Computed values

formula & symmetry & case & theory & remark & result \\
\hline
Ca$_{9}$Pd & #193 & - & r2SCAN & - & bulk modulus 19 GPa \\
Cd$_{3}$SiAs$_{6}$ & #34 & (031) surface plane & r²SCAN+rVV10 & may be polar & surface energy 0.63 J/m^2 \\
AlSnF$_{5}$ & #14 & (001) surface plane & r2SCAN & - & surface energy 0.08 J/m^2 \\
MgHfO2 & P63/mmc & - & PBEsol & - & G-modulus 143 GPa; E-modulus 343 GPa \\
Fe2Co3NiGaSi & R3m & double counting: fixed, bands: r2scan, kelvin: 600 & r²SCAN+DMFT at 600 K with a fixed double counting, paramagnetic, with an assumed rate for phonons & - & DMFT-calculated specific electrical resistance at 600 K 173 μΩ cm; Seebeck coefficient S at T = 600 K from dynamical mean-field theory -33 μV/K \\
(C$_{2}$H$_{6}$)(CH$_{4}$)(HCl)$_{2}$(PBrF$_{2}$) & #2 & (100) surface plane & r²SCAN+rVV10 & - & IP 7.24 eV \\
garnet Li$_{3}$Lu$_{3}$Te$_{2}$O$_{12}$ & - & - & HSE06 & - & formation energy from the elements -2.38 eV per atom \\
AlSiCN & #31 & - & MPB, on r²SCAN with the gap of HSE06 & - & minimum waveguide pitch (two guides, λ = 450 nm) 586 nm \\
ThPt$_{15}$In$_{2}$Sn$_{2}$ & #10 & - & r2SCAN & - & atomic volume 16.8 A^3/atom \\
Sc3ZnAl7Ge & Cmcm & (010) surface & r2SCAN & - & surface energy 1.00 J/m^2 \\
MoAs$_{2}$Te$_{2}$ & #160 & - & HSE06 & - & theoretical lowest direct bandgap 1.47 eV \\
ordered BeTe$_{0.25}$S$_{0.75}$ & #121 & - & r²SCAN+rVV10 & - & net magnetic moment μ 0.00 μB/atom \\